Calculated properties

* strontium copper germanide (SrCu2Ge2) (space group I4/mmm): SG4 atomic volume 18.0 Å³ per atom
* SnSi3O8 (space group P2/m): PET-OMat-S (machine-learned potential) atomic volume 9.1 Å³ per atom
* ordered AlAs0.6P0.4 (space group R3m): DFT-r2SCAN lowest zone-centre optic mode frequency (negative when imaginary) 58.25 1/cm
* zirconium tungsten oxide (ZrWO4) (space group Cmmm): RPA@r²SCAN formation enthalpy -2.58 eV/atom
* intermetallic VRh2 (space group Cmcm): DFT (LDA) mean density of states in a window of roughly ±0.2 eV centred on EF 1.138 states/eV per atom
* Li6OTe2 (space group P-3m1): SevenNet-l3i5 (machine-learned potential) (remark: without LO-TO splitting) highest optical phonon frequency at Γ 496 1/cm
* B3 MgSe, -1.2% biaxial strain in the (001) plane: WC strain energy per atom 1.067 meV/atom, mean in-plane stress σ∥ (positive = tensile) -0.545 GPa
* PdPt5Fe2 (space group I4/mmm): EAM (force field) (remark: not the ground state) bulk modulus B 270 GPa
* intermetallic IrIn2 (space group I4/mcm): optB88-vdW (remark: doubtful) mean density of states in a window of roughly ±0.2 eV centred on EF 0.550 states/eV per atom
* BeCd3S2Se2 (space group R3m): DFT-r2SCAN (remark: without LO-TO splitting) highest optical phonon frequency at Γ 592 1/cm
* In2S2Se (space group R-3m): HSE06+D3 computed minimum direct band gap 1.480 eV
* yttrium rhodium lead silicide (Y2Rh2PbSi) (space group Imma): DFT-HSE06 longitudinal sound speed in the polycrystalline material 4.383 km s⁻¹, isotropic aggregate VS 2.480 km s⁻¹, Debye temperature ΘD from the average sound velocity 297.7 K